When Ir6RuFe5 in #71 is calculated with DFT-r2SCAN, the states at Fermi level with spin-orbit coupling is 0.67 per eV per atom and the cohesive energy with spin-orbit coupling is 5.74 eV/atom. When RaMg(CO3)2 in R-3m is calculated with DFT-r2SCAN, the mean Bader basin volume (Ra) is 27.0 Å³, the mean Bader basin volume (Mg) is 4.6 Å³, the mean Bader basin volume (C) is 3.3 Å³ and the mean Bader basin volume (O) is 14.6 Å³. We ran r²SCAN+rVV10 on SnZnSr2N in #11 and found that its plasma frequency is 2.54 eV, its rms Fermi velocity is 3.78 ×10⁵ m/s, its resistivity times mean free path is 41.8 ×10⁻¹⁶ Ω m², its lowest plasma frequency is 0.77 eV, its highest plasma frequency is 4.21 eV and its resistivity times mean free path along best axis is 19.0 ×10⁻¹⁶ Ω m². When Sr3Ag2As4 in C2/m is calculated with r²SCAN+rVV10, the nearest neighbours (Ag–As) is 2.55 Å and the nearest neighbours (Sr–As) is 3.20 Å. We ran DFT-r2SCAN on ZnZr4Sc5 in #123 and found that its bulk modulus is 72 GPa. When HoSbBr6 in #5 is calculated with r²SCAN+rVV10 (remark: 4f levels left out), the calculated band gap is 3.29 eV. We ran r²SCAN+rVV10 on Ca2BN in C2/m and found that its field gradient Vzz (B) is -2.48 ×10²¹ V/m², its field gradient's asymmetry (B) is 0.16, its quadrupole coupling size (B) is 2.43 MHz, its highest NQR line (B) is 1.22 MHz, its field gradient Vzz (N) is -1.95 ×10²¹ V/m² and its field gradient's asymmetry (N) is 0.36. We ran r²SCAN+U on CaPd3V4O12 in R-3 and found that its colour CIELAB (L*) is 58, its colour CIELAB (a*) is -2, its colour CIELAB (b*) is 1 and its colour CIELAB (C*) is 3. We ran DFT-r2SCAN on Mg23Y6Se in #225 and found that its energy of formation is -0.23 eV per atom. When K3Li2RhF9 in P-3m1 is calculated with DFT-r2SCAN, the magnetisation is 0.058 T. We ran DFT-r2SCAN on Fe3CoPt4 in Pmma and found that its mean Bader charge (Fe) is 0.81 e, its mean Bader charge (Co) is 0.51 e and its mean Bader charge (Pt) is -0.74 e. When ReKRb4O6 in #12 is calculated with DFT-r2SCAN, the hole mass (at 5° from [10−1]) is 6.3 m_e, the hole mass (at 7° from [101]) is 11 m_e and the hole mass (along b) is 14 m_e. When Mo4Bi2SrO16 in #15 is calculated with DFT-r2SCAN, the electrons per atom (filled shells, Bi 6s) is 1.8, the band centre from the valence band top (filled shells, Bi 6s) is -7.82 eV, the electrons per atom (filled shells, Bi 6p) is 1.1, the band centre from the valence band top (filled shells, Bi 6p) is -4.14 eV, the electrons per atom (filled shells, Mo 4d) is 3.4 and the band centre from the valence band top (filled shells, Mo 4d) is -4.06 eV. When PrTlP2S7 in #14 is calculated with r²SCAN+rVV10, the electrons per atom (filled shells, Tl 6s) is 2.0, the band centre from the valence band top (filled shells, Tl 6s) is -3.65 eV, the electrons per atom (filled shells, Tl 6p) is 0.8, the electrons per atom (filled shells, Pr 5d) is 1.8, the electrons per atom (filled shells, P 3p) is 2.8 and the electrons per atom (filled shells, S 3p) is 4.5. When Sn2AgRbBr6 in #146 is calculated with r²SCAN+rVV10, the mean electron mass is 0.86 electron masses. When PtMg2Sr2 in #15 is calculated with DFT-r2SCAN, the states at the Fermi level is 0.62 per eV per atom.